Simulation summary

According to r²SCAN, the point defect In_Pd in Ag₂PdSn (P-6m2, #187) (site fraction 1/9) has a lattice constant a of 3.043 Å, a lattice constant c of 9.449 Å, a mean distance from the doped site to its 12 nearest neighbours of 2.938 Å and a change in volume per atom of 0.867 %.

At the PBEsol level, a thin film exposing the (001) face of Sc₂Te₄Y (ca. 13 Å thick, in the ordered crystal's own setting) shows a lattice constant a of 4.120 Å, a lattice constant b of 15.67 Å, a mean distance to the nearest neighbour of 2.805 Å and a height between the outermost atoms of 12.27 Å.

According to PBEsol, the point defect Cl_O (site 2 of 4) in CaO₈SrU₂ (P2/m, #10) (site fraction 1/16) has a lattice constant a of 6.300 Å, a lattice constant b of 3.782 Å, a lattice constant c of 8.147 Å, a mean distance from the doped site to its 10 nearest neighbours of 2.938 Å and a change in volume per atom of 17.92 %.

According to r²SCAN, the point defect Mo_Ru in Al₂CuIrRu₂ (P4/mmm, #123) (site fraction 1/8) has a lattice constant a of 2.965 Å, a lattice constant c of 9.065 Å, a mean distance from the doped site to its 8 nearest neighbours of 2.632 Å and a change in volume per atom of 1.160 %.

At the r²SCAN level, Mg₁₅Mn (P-6m2, #187) shows a lattice constant a of 6.340 Å and a lattice constant c of 10.12 Å.

At the r²SCAN level, the point defect Ag_Rh (next to 6 Sc and 2 Zr) in Rh₆Sc₅Zr (C2/m, #12) (site fraction 1/18) shows a lattice constant a of 4.596 Å, a lattice constant b of 13.75 Å, a lattice constant c of 6.436 Å, a mean distance from the doped site to its 8 nearest neighbours of 2.858 Å and a change in volume per atom of 0.939 %.

At the r²SCAN level, B substituting for N in Hf3AlN (Cmcm) (1 in 6) shows a lattice constant a of 3.328 Å, a lattice constant b of 11.36 Å, a lattice constant c of 8.928 Å, a mean distance from the doped site to its 6 nearest neighbours of 2.316 Å and a change in volume per atom of 1.556 %.

At the r²SCAN level, the point defect Ni_Rh in Rh₂ScSi₂ (I4/mmm, #139) (site fraction 1/10) shows a lattice constant a of 3.947 Å, a lattice constant c of 9.786 Å, a mean distance from the doped site to its 4 nearest neighbours of 2.320 Å and a change in volume per atom of -1.093 %.

According to r²SCAN, the point defect Cd_Pd in CCoLa₂Pd (P4/mmm, #123) (site fraction 1/6) has a lattice constant a of 5.339 Å, a lattice constant c of 3.609 Å, a mean distance from the doped site to its 22 nearest neighbours of 3.728 Å and a change in volume per atom of 1.102 %.

According to PBEsol, the point defect Cr_Mn in GaGeMn (P4/nmm, #129) (site fraction 1/8) has a lattice constant a of 3.882 Å, a lattice constant c of 5.782 Å, a mean distance from the doped site to its 12 nearest neighbours of 2.624 Å and a change in volume per atom of 0.777 %.

According to r²SCAN, PdS₈Ti₄ (F-43m, #216) has a lattice constant a of 10.02 Å.

According to PBEsol, Cr substituting for V in Zr2VFe3 (P63/mmc) (1 in 6) has a lattice constant a of 5.004 Å, a lattice constant c of 7.757 Å, a mean distance from the doped site to its 6 nearest neighbours of 2.417 Å and a change in volume per atom of -0.367 %.